Simulation summary

Cs2Be3TeS3 (space group Cc) was studied in HSE, where its theoretical electronic band gap equals 3.44 eV.
tetragonal SrLu2Al2O7 (space group I4/mmm) was studied in PBE0, where its theoretical electronic band gap equals 6.58 eV.
Within r²SCAN, trigonal Ge3As2 (space group P-3m1) is found to have a theoretical electronic band gap of 0.16 eV.
Within evGW0, orthorhombic SrScAlO4 (space group Pnma) is found to have a theoretical electronic band gap of 7.18 eV.
Within HSE, Ra3BiO3Br3 (space group Pnma) is found to have a theoretical electronic band gap of 5.03 eV.
Within HSE, CsIF (space group I4/mmm) is found to have a theoretical electronic band gap of 2.85 eV.
Within HSE, orthorhombic RuNbI6 (space group F222) is found to have a theoretical electronic band gap of 0.00 eV.
monoclinic K2Cd2O3 (space group P2_1/c) was studied in HSE, where its theoretical electronic band gap equals 1.93 eV.